DFT results

free-standing Hf0.5Zr0.5O2 slab (parent phase: polar orthorhombic Pca21, orientation: (011), cation layers: 8), alternating hafnium and zirconium planes, polar c axis, oxygen replaced with fluorine in a 1:2 ratio, 1 O replaced for every 37 Å² of each face, faces designated by the polarization as cut by r²SCAN+rVV10 (remark: not checked against measurements; the film left that phase as it relaxed, and what it became depends on the search) → average Bader charge per cation in cation layer 1 from the P+ surface 2.64 e, average Bader charge per cation in cation layer 2 from the P+ surface 2.68 e, average Bader charge per cation in cation layer 3 from the P+ surface 2.66 e, average Bader charge per cation in cation layer 4 from the P+ surface 2.67 e, average Bader charge per cation in cation layer 5 from the P+ surface 2.68 e, average Bader charge per cation in cation layer 6 from the P+ surface 2.67 e
L21 Ni2NbAl, structure optimized with r2SCAN by r²SCAN with spin–orbit coupling + Boltzmann transport with a constant relaxation time (remark: the same calculation in r2SCAN missed its lab check on Hall coefficients for a constant mean free path; the lattice has imaginary phonons at 295 K in one or more functionals) → ordinary RH at 295 K (low-field limit, negative if electron-like) 1.42 ×10⁻¹⁰ m³/C
InGaZnO4 in the amorphous state, O atom (bonded to 1 In, 1 Ga and 2 Zn; 2.89 Å from the defect) at interstitial H (charge +1; as a hydroxyl; nearest metals In at 2.5 Å, Ga at 2.6 Å, Ga at 2.7 Å, Zn at 2.7 Å and In at 3.0 Å) by r2SCAN (remark: such values missed their lab check; a learned potential made the glass) → ¹⁷O QCC (C_Q) 1.91 MHz, quadrupole asymmetry parameter η 0.35
clean Cu(111) surface, reaction Hf(NMe2)4 → C8H23HfN4* + H* (by C-H scission; Hf(NMe2)4 = tetrakis(dimethylamido)hafnium) at a full inhibitor layer of 3-hexyne (bound by hexyne → C6H9* + ½ H2; 2.7 per nm²), in-plane cell area 1.48 nm² by r²SCAN+rVV10 (remark: not checked against measurements; an unconfirmed saddle; the inhibitors move aside, over an unknown barrier) → transition-state energy referenced to the reactants at infinite separation 0.79 eV, activation barrier from the adsorbed state 1.47 eV
reaction Al(C2H5)2* + RuCl4* → Al(C2H5)2Cl* + RuCl3* on the Al-terminated RuAl(100) surface by rev-vdW-DF2 → breaking Ru-Cl bond distance at the TS 2.73 angstrom, Al–Cl distance in the transition state, forming bond 2.63 angstrom, rigid-slab imaginary frequency at the first-order saddle point, given as a positive number 111 cm-1, net QTAIM charge on the adsorbate in the transition state -2.64 e, ZPE correction to the forward barrier -0.02 eV
gas-phase reaction CH3C(CH2)OH → CH2CCH2 + H2O by PBE0-D3(BJ) (remark: the same calculation in ωB97M-V missed its lab check on main-group barriers) → ΔH‡ at 298 K for one step 324.6 kJ mol⁻¹, activation entropy at 298 K and 1 bar (one step) 8 J/(mol K)
wurtzite Al0.67Sc0.33N with Ca on 4.17% of the cation sites and Ti on 4.17% of the cation sites, stress-free, one quasi-random Al28Sc16Ti2Ca2N48 cell by r²SCAN+rVV10 → crystallographic density 3.400 g/cc, effective polar optical phonon frequency in the plane normal to c 595 cm-1, effective polar phonon frequency along c 479 cm-1
SiClCH3 adsorbate on Mo(110) by rev-vdW-DF2 (remark: some starts fell apart, so it may be short-lived) → nearest-neighbour C_ads–Mo_surf distance 2.68 angstrom, nearest-neighbour Si_ads–Mo_surf distance 2.47 angstrom, longest intra-adsorbate C-H bond length 1.13 angstrom, length of the C–Si bond in the adsorbed state 1.92 angstrom, length of the Si–Cl bond in the adsorbed state 2.11 angstrom
β-Si3N4(0001) facet functionalized with F at 6.0/nm² and NH at 6.0/nm², reaction Si* + F* + Al(CH3)3(g) → Si(CH3)* + AlF(CH3)2(g) at a top Si atom (originally bonded to 3 N and 1 F), 1.50 nm² slab cell by RPBE//r²SCAN+rVV10 (remark: not checked against measurements) → energy of reaction for ligand uptake -0.28 eV
SiOCH modeled as methylated amorphous SiO2 with 2.8 Si-CH3 and 1.4 OH groups per nm², following O-H* + MoOCl4 → O-MoOCl3* + HCl, reaction MoOCl3* + H2 → MoHOCl2* + HCl, at a gas pressure of 10 Pa, in a 1.45 nm² simulation cell by transition-state theory on rev-vdW-DF2//r²SCAN+rVV10 (remark: not checked against measurements; one patch of a glass that a learned potential made; the reference surface relaxed to a lower form; the slab may have a lower form) → log₁₀ of the net reaction rate per surface site (s⁻¹) at 150 °C, side reactions ignored -11.3, log₁₀ of the net reaction rate per surface site (s⁻¹) at 250 °C, side reactions ignored -8.7, log₁₀ of the net reaction rate per surface site (s⁻¹) at 350 °C, side reactions ignored -6.9, log₁₀ of the net reaction rate per surface site (s⁻¹) at 450 °C, side reactions ignored -5.6
clean Ru(0001) surface, surface Ru atom (bonded to 9 Ru, and to C and Si of the adsorbate; 0.1 Å above the adsorbate-free surface's top heavy atom) beside the adsorbed product of the step SiMe3* → SiMe2* + Me* (earlier: SiMe3(NMe2) dissociates at its bond to NMe2), adsorption density 0.99 nm⁻² by r²SCAN on r²SCAN+rVV10 geometries (remark: the product may have lower forms) → Ru Bader charge (ground state) 0.04 e, q_Bader(Ru) with the core hole (hole charge included) -0.23 e
Ru_5 cluster on uncovered β-Mo2N(001), most favorable adsorption geometry found, cluster unreacted with the surface by RPBE (remark: the same calculation in r2SCAN+rVV10 missed its lab check; rests on an intact structure that is metastable against reacting with the surface) → binding energy per atom relative to isolated adatoms (positive = bound) 0.30 eV, energy to remove one atom from the cluster as an isolated adatom 0.73 eV, E_3 + E_2 − EN (adsorbed clusters, N the total number of atoms) 1.56 eV
Sc-substituted polar orthorhombic Hf0.5Zr0.5O2 with Sc on 6.25% of cation sites and 1.56% of the O sites vacant to compensate it, (001) film, +1% biaxial strain, Hf15Zr15Sc2O63 SQS cell, homogeneous polarization switching with polar and spacer layers interchanged by r2SCAN (remark: not checked against measurements) → energy barrier for polarization reversal 28.6 meV per formula unit, end-point energy difference of the switching path (final minus initial) at fixed dopant arrangement 8.7 meV per formula unit, spontaneous polarisation along c, taken as half the switched charge 44.5 μC/cm²
CF4 adsorbed on Si0.5Ge0.5(100) with OH on the Si and H on the Ge of each dimer, on alternate sides of the row, associative (non-dissociative) adsorption at 0.82 nm⁻² by r²SCAN+rVV10 (remark: one random arrangement of the alloy) → substrate deformation energy E_def,sub 0.01 eV, adsorbate distortion energy 0.01 eV, adsorbate-slab interaction energy, excluding deformation energies -0.27 eV, non-local dispersion part of the adsorption energy -0.17 eV, adsorption ΔZPE 0.02 eV, highest harmonic ν̃ of the adsorbate 1250 cm-1
OSG network (SiCOH) of composition Si32C16O48H32 whose bridging units are 25% CH2, reaction Si-C + HF → Si-F + H-C of one molecule with one Si-C bond, reactant state with the molecule at one bond selected as typical: 1.85 Å long, 2 O and 2 C on the attacked Si, 2 H and 2 Si on the outgoing C, whose other bonds lie at 105°, 109° and 118° to it by r²SCAN+rVV10 (remark: the glass is a bond-switching model) → Si–C distance (attacked atom to leaving atom) 1.85 angstrom, distance between the attacked Si and the F of the molecule 3.45 angstrom, separation between the incoming molecule's F and the transferred H 0.96 angstrom, internuclear distance r from the migrating H to the leaving-group C 4.31 angstrom
(111)-oriented germanium in which every top surface atom carries one H atom, etch step (*Ge)SiH2F + H(g) → *Ge• + SiH3F(g) (H• breaking the last Si-Ge back bond, from the Si side), A_cell = 1.25 nm² by r²SCAN+rVV10 (remark: its k-points omit Γ, so the gap may be too wide) → highest occupied level of the slab relative to the vacuum level before reaction -4.78 eV, LUMO level of the slab before the etch step (E_vac = 0) -3.30 eV, highest occupied eigenvalue of the reacted slab, referenced to the vacuum level, with no gas-phase products present -4.71 eV, lowest unoccupied eigenvalue of the reacted slab, referenced to the vacuum level, with no gas-phase products present -4.11 eV
MeSH adsorbed on bare RuO2(110), coverage 0.85 per nm², reacted: split into CH3S (on Ru) and H (on O), 1 S-H bond opened by vdW-DF2 (remark: the same calculation in r2SCAN+rVV10 missed its lab check; other products may be lower) → adsorption energy with surface reaction, referenced to the gas-phase molecule (exothermic negative) -1.89 eV
one Ru atom on free-standing monolayer h-BN with a Stone-Wales defect, where it lands from below by r²SCAN+rVV10 (remark: the atom heals the defect) → q_Bader(Ru) 0.23 e, site-projected moment of Ru (Hirshfeld scheme) 1.85 μ_B, net spin moment 2 μ_B, d_min(Ru–B) 2.29 angstrom, d_min(Ru–N) 2.36 angstrom
gas-phase dissociative ionization e⁻ + MeCH=NH → CH3CHN⁺ (rearranged) + H + 2 e⁻, parent molecule: ethanimine by B2GP-PLYP-D3(BJ)//ωB97X-D3(BJ) (remark: this method's mean absolute error is over its lab check's limit) → thermodynamic energy threshold E_thr at 0 K 10.11 eV
superlattice of alternating rutile TiO2 and SnO2 layers in the (100) orientation, space group P2, 3 then 3 cation planes repeated, stress-free, crystal axes of the rutile prototype by LDA (remark: the same calculation in r2SCAN+rVV10 missed its lab check; the cell is polar, so this may be a frozen ferroelectric's response; undoped rutile TiO2 comes out much too soft) → wavenumber of the soft transverse optical phonon polarised along a 239 cm-1, soft-mode frequency (E ∥ b) 208 cm-1, soft-mode frequency along the c axis 89 cm-1, soft-mode fraction of the ionic dielectric constant along a 0.56, b-axis soft-mode contribution normalized to the b-axis ionic dielectric constant 0.75, c-axis soft-mode contribution normalized to the c-axis ionic dielectric constant 0.16
HfO2(-111) (monoclinic, hydroxylated, 2.3 terminal OH nm⁻² + 2.3 bridging OH nm⁻²), Hf atom (in HfI3; bonded to 3 I, and to 3 O of the surface) of reacted HfI4 (split into HfI3 (on Hf and O) and I (on Hf)), adsorption density 0.76 nm⁻² by PBEsol ΔSCF on r²SCAN+rVV10 geometries (remark: not checked against measurements; other products may be lower; less sure for a transition metal in a compound) → EB(Hf 4f7/2) − EB(Hf 4f7/2 of Hf bonded to 4 I in gas-phase HfI4) -1.48 eV
bare W(110), full inhibitor layer of 1,3-dimethylimidazol-2-ylidene (bound by IMe → C5H7N2* + ½ H2), 1.48 nm² cell, 3.4 molecules per nm² by rev-vdW-DF2//r²SCAN+rVV10 (remark: r2SCAN+rVV10 missed its lab check on layers' densities and losses; the full layer is bonded otherwise than a lone molecule) → average energy change of the reaction per molecule -2.29 eV, adsorption reaction energy of the weakest-bound molecule in the layer (negative = exothermic) -1.72 eV
Si-Si bond breaking in Si(OSiH3)2(SiH3)-SiH3 (cluster model of Si with a native oxide overlayer, etchant: OH⁻, solvent: water), 3 extra explicit H2O, [etchant] = 1 M, associative pathway by r²SCAN-D4/SMD//B3LYP-D4 (remark: this method missed its lab check; in ωB97M-V/SMD it lies below a neighboring minimum, so is no barrier from that side) → Gibbs energy of activation for TS1 measured from the separated reactants (Si-O formation and H transfer, 25 °C) 30.1 kJ mol⁻¹
Si dangling bond (backed by two Si and one O) with B in place of the Si near the interface of HfO2/SiO2 on Si(001), 0.6 Å deep in Si, interface 1, top SiO2/Si(001) interface by r2SCAN (remark: one site in one model; shallow levels aren't counted) → charge state stable for all Fermi levels in the Si band gap 0.00 e